Simulation summary

* BiSbS3, sheet: rSCAN (remark: doubtful: it includes the strain energy of another functional's geometry) E_mix (reference: Sb2S3 and Bi2S3 sheets of the same type) 10.43 meV/atom